Mg5Pd2 (P6_3/mmc)
functional: r²SCAN
electron occupation of the 4d subshell per palladium atom: 9.7
occupied Pd 4d band centre relative to E_F: -3.26 eV